r2SCAN run on Ga2O3 (amorphous), Ga atom (bonded to 4 O; 3.40 Å from the defect) at interstitial H (charge -1; as H on metal; nearest metals Ga at 1.5 Å, Ga at 2.3 Å, Ga at 3.0 Å, Ga at 3.4 Å and Ga at 3.5 Å) (remark: such values missed their lab check; a learned potential made the glass; usually not the lowest form at this charge; includes a lasting rearrangement of the glass; the sign means little, as η is near 1) finished: C_Q (e²qQ/h) of ⁷¹Ga = 8.8 MHz, asymmetry η_Q of the quadrupole coupling tensor = 1